compound & space group & system & functional & result \\
\hline
Ru3GeSi2 & P4/mmm, #123 & (110) surface, 4.2 Å slab & PBEsol & work function φ 4.83 eV \\
Al2Ga3N3As2 & R3m, #160 & - & PET-OMat-S (machine-learned potential) & Hill-averaged shear modulus G_H 50.01 GPa; polycrystalline Young's modulus (Hill) 128.3 GPa; elastic constant C11 154.3 GPa; elastic constant C12 61.67 GPa; elastic constant C13 59.32 GPa; elastic constant C33 226.8 GPa \\
ScIrBi & F-43m & (110) surface, 9.0 Å film & r2SCAN & surface energy γ 1.13 J/m² \\
Zr5HfN3 & Cmmm, #65 & neutral Zr-site vacancy (VZr) (site 2 of 4), periodic cell with 36 atoms & HSE06 & average DOS within approximately ±0.4 eV of the Fermi level 0.426 states/eV per atom \\